Pd2AuAg2In2 (C2/m), (100) surface, 9.1 Å film / DFT (PBEsol) / WF: 4.26 eV
Ru5Pt (P-62m), neutral Ru vacancy (next to 2 Pt and 10 Ru), 36-atom cell, Ru-rich / DFT (PBEsol) / energy of formation: 2.37 eV
tetragonal cesium potassium palladium hydride CsKPdH2 (I4mm) / DFT (r2SCAN) / average electron effective mass: 0.40 m₀
Ta3Al2C (P4132), Cd substituting for Al, 1 in 8 / DFT (PBEsol) / substitutional energy: 0.92 eV
tetragonal Y3CBi (P4/mbm) / vdW-DF-C09 / average DOS within approximately ±0.2 eV of the Fermi level: 0.655 states/eV per atom
triclinic Pb2VO2F5 (P-1), Ag_Pb center (site 1 of 2), 1-in-8 replacement / hybrid DFT (HSE06) / calculated largest eigenvalue gap in the neighborhood of the Fermi level: 2.325 eV / calculated E_LUMO − E_HOMO: 1.748 eV / net spin magnetic moment per cell: 1 μ_B / largest local spin magnetic moment μ_spin: 0.590 μ_B
tetragonal Ba2Sr2S3O (I4/mmm) / DFT (PBEsol) (remark: doubtful: two programs disagree under PBEsol) / harmonic average of the effective mass of holes over crystal directions: 1.188 m₀
Cd3Zn2S2Te3 (R3m), (11-20) surface, 8.5 Å film / r2SCAN+D3(BJ)+SOC (remark: doubtful: it includes the strain energy of another functional's geometry) / specific surface energy: 0.31 J m⁻²